Calculated properties

compound & symmetry & system & functional & result \\
\hline
Ga2NP & P3m1 & - & r2SCAN & density of states within about 0.2 eV of the Fermi energy 0.066 states/eV per atom \\
Sc3GaAlN5 & I4mm & -1.5% biaxial strain in the (001) plane & r2SCAN & hole effective mass (harmonic mean over directions) 0.339 mₑ; strain energy E$_s$ 6.696 meV per atom; direction-averaged in-plane stress σ$_{ip}$ (positive for tension) -6.799 GPa \\
TiFeCoNi & P4mm & - & PBE & density of states within about 0.2 eV of the Fermi energy 0.884 states/eV per atom; mean Fermi speed 1.964 10⁵ m/s; spin polarization near E$_F$ -60.10 %; largest on-site spin moment 2.129 μ_B \\
trigonal HgSnSe$_3$ & P3m1 & +2.4% strain applied along the [11$\bar{2}$0] axis & LDA & mean atomic volume 23.8 Å³/atom \\